First-principles data

We ran B2GP-PLYP-D3(BJ)//ωB97X-D3(BJ) on the gas-phase dissociation AlHF2 → AlF2 + H (remark: not checked against measurements) and found that its bond cleavage energy at 0 K is 3.56 eV.
When the reaction Si-O + HF → Si-F + H-O of one molecule with one Si-O bond in Al2SiO5 with an amorphous structure (attack at Si with 4 O nearest neighbors, breaking a typical 1.7 Å bond to O, which has 2 Si and 1 Al neighbors and bond angles of 92° and 139° with that bond) is calculated with transition-state theory on r2SCAN+rVV10 (remark: not checked against measurements; a learned potential made the glass; other bonds change too; the search is unsure in glasses with a metal; includes the molecule's move from another atom, where it may react more easily; no tunnelling or back reaction), the log10 of the rate constant in s⁻¹ from the pre-reaction complex at 400 °C is 3.1 and the log10 of the rate constant in s⁻¹ from the pre-reaction complex at 900 °C is 7.5.
When Ge on Nb's site in Nb in Im-3m is calculated with PBEsol + defect scattering theory, the residual resistivity per atomic percent in the dilute limit is 4.91 μΩ cm per at.%.
We ran r²SCAN on W diffusion via vacancies in Mo in Im-3m (occupying the Mo lattice site, associated with a missing Mo atom) (remark: not checked against measurements) and found that its migration barrier in all three dimensions is 1.64 eV, its energy of the highest solute–vacancy exchange transition state above the lowest-energy solute–vacancy pair is 1.64 eV and its solute–vacancy binding energy (positive = attractive) is 0.00 eV.
We ran ωB97M-V/SMD//B3LYP-D4 with 12 explicit outer waters on the aqueous equilibrium [Cd(H2O)7]²⁺ + C2H4O7P2⁴⁻ ⇌ [Cd(C2H4O7P2)(H2O)4]²⁻ + 3 H2O (ligand, in any protonation state: 1-hydroxyethane-1,1-diphosphonate) (remark: this method missed its lab check; the method's mean absolute error on like measurements is 1.8 log units) and found that its log10 K_assoc at T = 25 °C is 12.8 and its ΔG°_rxn(25 °C) is -73.2 kJ mol⁻¹.
When an isolated neutral Sb–Lu atom pair (lowest-lying state found, taken as positive with the positive pole at Lu) is calculated with scalar-relativistic r2SCAN, the μ(R = 1.5 Å) is 1.05 D, the μ(R = 1.6 Å) is 1.05 D, the μ(R = 1.8 Å) is 1.92 D, the μ(R = 2 Å) is 3.52 D, the μ(R = 2.2 Å) is 4.86 D and the μ(R = 2.4 Å) is 5.79 D.
We ran r2SCAN ΔSCF on r2SCAN+rVV10 geometries on a surface Al atom (bonded to 6 Ru and 3 Al, and to Cl of the adsorbate; level with the adsorbate-free surface's top heavy atom) beside reacted SiMe3Cl (split into C2H6Si (on Ru), CH3 (on Ru) and Cl (on Al and Ru)) on clean (110) surface of RuAl (surface coverage 1.00 nm⁻²) (remark: its lab check passed, but had no case like this; other products may be lower) and found that its Al 2p3/2 binding energy shift relative to the substrate peak is 0.62 eV, its Al 2p3/2 initial-state shift vs. the substrate line is 0.77 eV and its final-state (screening) contribution to the Al 2p3/2 binding energy shift from the substrate line is -0.15 eV.
We ran rev-vdW-DF2 on the band of the N-H stretch of NH bonded to two Si (the higher in wavenumber of 2 such; one mode per cell) at the reacting site after the step N-H* + Hf(OMe)4 → N-Hf(OMe)3* + MeOH on β-Si3N4(0001) with NH2 and NH coverages of 6.0 and 6.0 nm⁻² (1.5 nm² surface cell) (remark: not checked against measurements; the product may have lower forms) and found that its IR intensity per cell with the field normal to the surface is 2.4 km/mol.
When (111) cleavage through a layer of interstitial H in Ir in Fm-3m (H areal density 3.91 nm⁻², i.e. 1 per 4 in-plane primitive cells, uncharged cell, interlayer spacing 2.22 Å at the cut) is calculated with r²SCAN, the rigid decohesion energy at an opening of 0.25 Å is 0.513 J m⁻², the rigid decohesion energy at an opening of 0.41 Å is 1.072 J m⁻², the rigid decohesion energy at an opening of 0.45 Å is 1.217 J m⁻², the rigid decohesion energy at an opening of 0.65 Å is 1.909 J m⁻², the rigid decohesion energy at an opening of 0.9 Å is 2.620 J m⁻² and the rigid decohesion energy at an opening of 1.4 Å is 3.489 J m⁻².
We ran DD-r2SCAN on the point defect Br_O in alpha-Al2O3 (net spin moment: 0 μB for charge +5, 1 μB for charge +4) (remark: it has rearranged away from the named sites; one charge is never the lowest (negative U); an unsure charge correction) and found that its mass-weighted displacement ΔQ between charge states +5 and +4 is 3.06 amu^½ Å and its largest atom displacement on changing charge state, +5/+4 is 0.29 angstrom.
When the reaction Ru(tmm)(CO)3 → Ru(tmm)(CO)2* + CO* (Ru(tmm)(CO)3 = tricarbonyl(trimethylenemethane)ruthenium) at a full inhibitor layer of hexanethiol (bound by HexSH → C6H13S* + ½ H2; 5.7 per nm²), less one molecule per cell, on clean (0001) surface of ruthenium (surface cell area 1.57 nm²) is calculated with rev-vdW-DF2//r2SCAN+rVV10 (remark: not checked against measurements; the inhibitors move aside, over an unknown barrier), the reaction energy to the adsorbed products, relative to the separated reactants is -0.71 eV.
We ran PBE0-D3(BJ) on the gas-phase reaction BBr3(py) → BBr3 + pyridine (py: pyridine) (remark: this method missed its lab check) and found that its bond dissociation enthalpy, ΔH_298 is 125.9 kJ mol⁻¹ and its ΔS of reaction at T = 298 K and p = 1 bar is 170 J/(mol K).